Computed values

LAK on r²SCAN geometries predicts that a Zn atom (bonded to 4 O; 3.55 Å from the defect) at interstitial H (charge -1; as a hydroxyl; nearest metals Zn at 2.5 Å, In at 2.7 Å, Zn at 2.7 Å, Zn at 2.8 Å and In at 3.1 Å) in non-crystalline In–Ga–Zn oxide with [In]:[Ga]:[Zn] = 2:1:3 (remark: such values missed their lab check; a learned potential made the glass; metals trap two of the electrons, and in HSE06 such forms are almost never as stable as charge +1; includes a lasting rearrangement of the glass) has a nuclear quadrupole coupling constant C_Q of ⁶⁷Zn of 13.7 MHz.
LAK on r²SCAN geometries predicts that a Zn atom (bonded to 4 O at 1.96 to 2.05 Å) in non-crystalline In-Zn oxide of metal composition In:Zn = 1:5 (defect-free quenched configuration #4) (remark: such values missed their lab check; a learned potential made the glass) has a nuclear quadrupole coupling constant C_Q of ⁶⁷Zn of -17.1 MHz.
LAK on r²SCAN geometries gives a Zn atom (bonded to 4 O; 3.21 Å from the defect) at interstitial H (charge -1; as H on metal; nearest metals Ga at 1.8 Å, In at 1.9 Å, Ga at 2.8 Å, Ga at 3.0 Å and Zn at 3.2 Å) in amorphous In-Ga-Zn oxide (In:Ga:Zn = 1:4:1) (remark: such values missed their lab check; a learned potential made the glass; usually not the lowest form at this charge) a nuclear quadrupole coupling constant C_Q of ⁶⁷Zn of 20.3 MHz.
LAK on r²SCAN geometries predicts that a Zn atom (bonded to 4 O; 2.52 Å from the defect) at an O vacancy (charge +2; the missing O was bonded to 2 In and 2 Zn; nearest metals In at 2.4 Å, Zn at 2.5 Å, Zn at 2.7 Å, In at 2.8 Å and Zn at 2.9 Å) in non-crystalline In-Zn oxide of metal composition In:Zn = 1:2 (remark: such values missed their lab check; a learned potential made the glass; includes a lasting rearrangement of the glass; the sign means little, as η is near 1) has a nuclear quadrupole coupling constant C_Q of ⁶⁷Zn of -27.9 MHz.
DFT-r2SCAN gives a Zn atom (bonded to 4 O; 2.37 Å from the defect) at interstitial H (charge -1; as a hydroxyl; nearest metals Zn at 2.4 Å, Zn at 2.4 Å, Zn at 2.5 Å, Ga at 2.6 Å and Zn at 2.8 Å) in non-crystalline Ga-Zn oxide of metal composition Ga:Zn = 1:5 (remark: such values missed their lab check; a learned potential made the glass; metals trap two of the electrons, and in HSE06 such forms are almost never as stable as charge +1) a nuclear quadrupole coupling constant C_Q of ⁶⁷Zn of 29.8 MHz and an asymmetry parameter η of the electric field gradient tensor of 0.47.
HSE06 on r²SCAN geometries predicts that a Zn atom (bonded to 3 O; to 4 O without the defect; 1.99 Å from the defect) at an O vacancy holding one H (charge -1; as H on metal; the missing O was bonded to 1 In, 1 Ga and 2 Zn; nearest metals Zn at 1.5 Å, Ga at 1.7 Å, Zn at 2.0 Å, In at 2.6 Å and Ga at 3.5 Å) in non-crystalline In–Ga–Zn oxide with [In]:[Ga]:[Zn] = 1:3:6 (remark: such values missed their lab check; a learned potential made the glass; metals trap two of the electrons, and in HSE06 such forms are almost never as stable as charge +1) has a nuclear quadrupole coupling constant C_Q of ⁶⁷Zn of 30.8 MHz.
HSE06 on r²SCAN geometries predicts that a Zn atom (bonded to 4 O; 3.58 Å from the defect) at an O vacancy (charge +2; the missing O was bonded to 2 In and 2 Zn; nearest metals Zn at 2.1 Å, In at 2.2 Å, In at 2.6 Å, Zn at 2.8 Å and Zn at 3.1 Å) in amorphous In-Ga-Zn oxide (In:Ga:Zn = 5:1:6) (remark: such values missed their lab check; a learned potential made the glass) has a nuclear quadrupole coupling constant C_Q of ⁶⁷Zn of 17.0 MHz.
DFT-r2SCAN predicts that a Zn atom (bonded to 4 O; 2.16 Å from the defect) at an O vacancy with one H 4.2 Å away (charge -1; as H on metal; the missing O was bonded to 2 In and 1 Zn; the metals nearest to the vacant site are In at 1.6 Å, In at 1.8 Å, Zn at 2.2 Å, Zn at 2.6 Å and In at 3.4 Å) in low-density a-InGaZnO₄ model with ρ = 5.24 g·cm⁻³ (remark: such values missed their lab check; a learned potential made the glass; metals trap two of the electrons, and in HSE06 such forms are almost never as stable as charge +1; the sign means little, as η is near 1) has a nuclear quadrupole coupling constant C_Q of ⁶⁷Zn of -19.6 MHz and an asymmetry parameter η of the electric field gradient tensor of 0.97.
r²SCAN with semicore states gives a Zn atom (bonded to 4 O at 1.89 to 2.06 Å) in non-crystalline In-Zn oxide of metal composition In:Zn = 2:1 (defect-free quenched configuration #4) (remark: such values missed their lab check; a learned potential made the glass) a nuclear quadrupole coupling constant C_Q of ⁶⁷Zn of 25.2 MHz.
r²SCAN with semicore states predicts that a Zn atom (bonded to 4 O at 1.92 to 2.05 Å) in non-crystalline Ga-Zn oxide of metal composition Ga:Zn = 2:1 (defect-free quenched configuration #8) (remark: such values missed their lab check; a learned potential made the glass) has a nuclear quadrupole coupling constant C_Q of ⁶⁷Zn of 23.7 MHz.
DFT-r2SCAN predicts that a Zn atom (bonded to 4 O; 3.57 Å from the defect) at an O vacancy with one H 3.6 Å away (charge -1; as H on metal; the missing O was bonded to 1 In and 3 Zn; the metals nearest to the vacant site are In at 2.0 Å, Zn at 2.1 Å, In at 2.4 Å, In at 2.6 Å and Zn at 3.1 Å) in amorphous In-Zn oxide (In:Zn = 1:1) (remark: such values missed their lab check; a learned potential made the glass; it may ionize in a larger cell; metals trap two of the electrons, and in HSE06 such forms are almost never as stable as charge +1) has a nuclear quadrupole coupling constant C_Q of ⁶⁷Zn of -18.2 MHz and an asymmetry parameter η of the electric field gradient tensor of 0.59.
DFT-r2SCAN predicts that a Zn atom (bonded to 4 O; 3.87 Å from the defect) at interstitial H (charge -1; as H on metal; nearest metals Zn at 1.6 Å, Zn at 1.7 Å, Zn at 2.9 Å, Zn at 3.1 Å and Ga at 3.2 Å) in non-crystalline Ga-Zn oxide of metal composition Ga:Zn = 1:2 (remark: such values missed their lab check; a learned potential made the glass; usually not the lowest form at this charge) has a nuclear quadrupole coupling constant C_Q of ⁶⁷Zn of 24.4 MHz and an asymmetry parameter η of the electric field gradient tensor of 0.89.
DFT-r2SCAN gives a Zn atom (bonded to 4 O; 3.76 Å from the defect) at an O vacancy (charge 0; the missing O was bonded to 1 In and 3 Zn; nearest metals Zn at 1.5 Å, Zn at 1.5 Å, In at 2.1 Å, Zn at 2.5 Å and Zn at 3.0 Å) in non-crystalline In-Zn oxide of metal composition In:Zn = 1:3 (remark: such values missed their lab check; a learned potential made the glass; it may ionize in a larger cell) a nuclear quadrupole coupling constant C_Q of ⁶⁷Zn of 17.2 MHz and an asymmetry parameter η of the electric field gradient tensor of 0.85.
HSE06 on r²SCAN geometries predicts that a Zn atom (bonded to 4 O; 3.58 Å from the defect) at an O vacancy (charge 0; the missing O was bonded to 3 In and 1 Ga; nearest metals In at 1.9 Å, In at 2.1 Å, In at 2.3 Å, Ga at 2.9 Å and Zn at 3.3 Å) in amorphous In-Ga-Zn oxide (In:Ga:Zn = 3:1:2) (remark: such values missed their lab check; a learned potential made the glass) has a nuclear quadrupole coupling constant C_Q of ⁶⁷Zn of 13.4 MHz.
HSE06 on r²SCAN geometries predicts that a Zn atom (bonded to 4 O; 3.90 Å from the defect) at interstitial H (charge +1; as a hydroxyl; nearest metals Ga at 2.3 Å, Ga at 2.4 Å, Zn at 2.5 Å, Zn at 2.9 Å and Ga at 3.1 Å) in non-crystalline In–Ga–Zn oxide with [In]:[Ga]:[Zn] = 1:3:2 (remark: such values missed their lab check; a learned potential made the glass; includes a lasting rearrangement of the glass) has a nuclear quadrupole coupling constant C_Q of ⁶⁷Zn of -6.5 MHz.
DFT-r2SCAN predicts that a Zn atom (neighbours O at 1.97, 1.99 and 2.00 Å; H at 1.58 Å; nearest metal Zn at 2.91 Å; 1.58 Å from the defect) at an O vacancy holding one H (charge -1; as H on metal; the missing O was bonded to 1 In, 1 Ga and 2 Zn; nearest metals In at 1.7 Å, Zn at 2.1 Å, Zn at 2.2 Å, Ga at 2.6 Å and Ga at 3.5 Å) in non-crystalline In–Ga–Zn oxide with [In]:[Ga]:[Zn] = 1:1:2 (remark: such values missed their lab check; a learned potential made the glass; metals trap two of the electrons, and in HSE06 such forms are almost never as stable as charge +1) has a nuclear quadrupole coupling constant C_Q of ⁶⁷Zn of -18.6 MHz and an asymmetry parameter η of the electric field gradient tensor of 0.24.